Calculated properties

Compound  Space group  System  Theory  Remark  Result
pyrite-type SiN$_{2}$  -  -  SCAN  -  calculated band gap 5.75 eV
Cs2MgPbTe4  I-42m  -  PET-OMat-S (machine-learned potential)  -  Voigt–Reuss–Hill shear modulus 4.93 GPa; aggregate Young's modulus Y (VRH) 13.11 GPa; c$_{11}$ 21.70 GPa; c$_{12}$ 8.67 GPa; c$_{13}$ 5.26 GPa; c$_{33}$ 35.70 GPa
trigonal SrYPt$_{2}$Zn$_{2}$  P$\bar{3}$m1, no. 164  -  PET-OMat-S (machine-learned potential)  without LO-TO splitting  highest phonon wavenumber at q = 0 (without LO–TO splitting) 191 cm^-1
BaHf3O8Sr  Cm  -  MACE-MPA-0 (machine-learned potential)  -  cell volume per atom 16.1 Å^3/atom
trigonal BaPdBiO$_{6}$  P312, no. 149  -  PBEsol  -  c$_{33}$ 91.41 GPa; c$_{44}$ 31.52 GPa; VRH Poisson's ratio 0.345; v$_{L}$ (polycrystal) 4.409 km/s; transverse acoustic velocity v$_{T}$ in polycrystalline form 2.146 km/s; elastic-constant Debye temperature T$_{D}$ 284.6 K
SnSi2Ge2O9  C2  -  vdW-DF3-opt2  doubtful  hole effective mass (harmonic mean over directions) 3.001 mₑ
cubic VMo  Pm$\bar{3}$m, no. 221  -  r2SCAN  -  D(E) averaged from about 0.2 eV below to about 0.2 eV above E$_{F}$ 0.678 states/eV per atom; average band velocity magnitude at E$_{F}$ 6.678 10⁵ m/s; polarization-averaged intraband plasma energy 7.894 eV; (ρλ)_avg over directions 6.176 10⁻¹⁶ Ω m²
orthorhombic SnHg$_{3}$STe$_{3}$  Pmm2, no. 25  -  r2SCAN  without LO-TO splitting  highest phonon wavenumber at q = 0 (without LO–TO splitting) 262 cm^-1
monoclinic Cu$_{2}$InAlS$_{2}$Se$_{2}$  C2, no. 5  -  HSE06  -  calculated band gap 1.79 eV
cubic NbW$_{3}$  Fm$\bar{3}$m, no. 225  -  r2SCAN  without LO-TO splitting  highest phonon wavenumber at q = 0 (without LO–TO splitting) 248 cm^-1
SrIrAl4Si2  P4/mmm  -  r2SCAN  -  resistivity ρ at 300 K 28.8 uOhm cm
VIn3O4Cl4  Fmm2  -  r2SCAN+D3(BJ)  -  net spin moment 0.17 μB/atom
trigonal BaNiZnBr$_{6}$  P312, no. 149  -  HSE06  -  formation energy -1.46 eV/atom
monoclinic Cs$_{2}$KCo$_{3}$Se$_{6}$  C2/m, no. 12  +2.4% biaxial strain in the (100) plane  PBEsol  -  elastic strain energy 6.513 meV per atom; mean in-plane stress (negative in compression) 1.885 GPa
cubic TiNbMoRu  F$\bar{4}$3m, no. 216  -  r2SCAN  without LO-TO splitting  highest phonon wavenumber at q = 0 (without LO–TO splitting) 265 cm^-1
Bi2Te2O7  C2/m  +2% uniaxial strain along [100]  optB86b-vdW  -  elastic strain energy 2.427 meV per atom; stress along the uniaxial loading direction (positive for tension) 2.510 GPa
rhombohedral CdHgZn$_{2}$S$_{4}$  R3m, no. 160  -  PET-MAD-S 1.6+D3(BJ) (machine-learned potential)  -  K$_{0}$ 67 GPa
tetragonal ordered MgSe$_{0.5}$Te$_{0.5}$  P4/mmm, no. 123  -  r2SCAN  -  mass per unit volume 4.515 g cm⁻³; average nearest-neighbor distance 2.855 angstrom; a-axis lattice constant 4.054 angstrom; cell length c 5.710 angstrom; shortest distance between magnesium and a neighbouring atom 2.855 angstrom
monoclinic MgHfSiO$_{5}$  C2/c, no. 15  -  DD-RSH-CAM  -  calculated band gap 8.16 eV
CuPt-ordered Ga$_{0.5}$Al$_{0.5}$As  -  -0.75% biaxial strain in the (0001) plane  evGW0@r2SCAN  -  calculated band gap 1.96 eV
tetragonal TaTi$_{2}$Mo$_{3}$  P4/mmm, no. 123  -  PET-MAD-S 1.6 (machine-learned potential)  -  cell volume per atom 16.2 Å^3/atom
monoclinic ordered In$_{0.5}$Al$_{0.5}$Se  Cc, no. 9  -  PBEsol+D3(BJ)  -  hole effective mass (harmonic mean over directions) 0.541 mₑ
monoclinic Cs$_{2}$RbNbSe$_{3}$Te  Cm, no. 8  -  r2SCAN  -  static dielectric constant 7.8
ilmenite-type CaPbO3  R-3  -  LDA  doubtful  hole effective mass (harmonic mean over directions) 2.226 mₑ